We ran ωB97X-D3(BJ) on gaseous CS2⁻ (doublet, anion of: carbon disulfide) and found that its C–S distance (center to ligand) is 1.624 angstrom and its S-C-S bond angle is 145 deg.